A (110)-oriented surface of hafnium titanium nitride HfTiN2 (#123) (8.8 Å thick film) was studied in DFT-PBEsol, where its work function equals 2.42 eV.
Within DFT-r2SCAN, a (100)-oriented surface of VIr3 intermetallic (#139) (3.8 Å thick film) is found to have a work function of 5.02 eV.
Within DFT-PBEsol, a (100) film of BaMgGe (about 12 Å thick, with In for the outermost Mg) is found to have a work function of 3.27 eV.
A nanosheet of vanadium disulfide (VS2) was studied in DFT-PBEsol, where its work function equals 5.98 eV.
A (110)-oriented surface of Fe2CoPd intermetallic (#123) (7.8 Å thick film) was studied in DFT-PBE, where its work function equals 4.63 eV.
Within DFT-PBEsol, Bi on the S site (BiS) (next to 3 Rh) in a sheet of SbRhS4 (4.17% Bi substitution) (remark: doubtful) is found to have a work function of 5.46 eV.
Se on the Cl site (SeCl) in a sheet of chromium(III) oxychloride (CrOCl) (25% Se substitution) was studied in DFT (LDA) (remark: doubtful), where its work function equals 5.49 eV.
Within DFT-PBEsol, a (100)-oriented surface of orthorhombic Ni3Sn2 (10.6 Å thick film) is found to have a work function of 4.59 eV.